Computed values

BeHg2Te3 (Cmc21), (100) surface, 13.1 Å film by HISS (remark: doubtful: it includes the strain energy of another functional's geometry) -> γ_surf 0.2 J m-2